{"formula": "Hf3Te2Se4(2-1-13) surface", "sg": "P31m", "xc": "r²SCAN+rVV10", "surface formation energy [J m-2]": 0.49}
{"formula": "Zn2BaSb2(111) surface", "sg": "Pnma", "xc": "r²SCAN+rVV10", "surface formation energy [J m-2]": 0.69}
{"formula": "RuZr3C(001) surface", "sg": "P4/mmm", "xc": "PBEsol", "surface formation energy [J m-2]": 2.18}
{"formula": "CdMg23Sr6(110) surface", "sg": "Fm-3m", "xc": "r2SCAN", "surface formation energy [J m-2]": 0.69}
{"formula": "nitrosonium tetrafluoroborate ((NO)(BF4))", "sg": "P212121", "case": "(010) face", "xc": "r²SCAN+rVV10", "surface formation energy [J m-2]": 0.24}
{"formula": "PtSiS(100) surface", "sg": "P213", "xc": "r2SCAN", "surface formation energy [J m-2]": 1.26}
{"formula": "Ni2CaO4(100) surface", "sg": "Pbcm", "xc": "r2SCAN", "surface formation energy [J m-2]": 0.98}
{"formula": "CoReY(101) surface", "sg": "Imma", "xc": "r2SCAN", "surface formation energy [J m-2]": 1.76}
{"formula": "Nb3CsO8(100) surface", "sg": "P21/m", "xc": "r2SCAN", "surface formation energy [J m-2]": 0.12}
{"formula": "Pt4BeS5(107) surface", "sg": "I-4m2", "xc": "r2SCAN", "remark": "may be polar", "surface formation energy [J m-2]": 1.17}
{"formula": "Sn2YLaO7(010) surface", "sg": "Imma", "xc": "r2SCAN", "surface formation energy [J m-2]": 1.32}
{"formula": "BaYAlTiO6", "sg": "Pc", "case": "(100) surface", "xc": "r2SCAN", "remark": "may be polar", "surface formation energy [J m-2]": 1.81}
{"formula": "silica (SiO2)", "sg": "Pm", "case": "(201) face", "xc": "r2SCAN", "remark": "may be polar", "surface formation energy [J m-2]": 2.23, "measured": "SiO2 (amorphous, fused silica): mean surface energy 0.3 J/m² (approximate, solid-vapour)"}
{"formula": "molybdenum triiodide (MoI3)", "sg": "Pmmn", "case": "(031) face", "xc": "r²SCAN+rVV10", "surface formation energy [J m-2]": 0.15}
{"formula": "Au3SbS3(12-32) surface", "sg": "R3c", "xc": "r²SCAN+rVV10", "surface formation energy [J m-2]": 0.56}
{"formula": "Ca2OBr2", "sg": "P21/c", "case": "(011) surface", "xc": "r2SCAN", "surface formation energy [J m-2]": 0.34}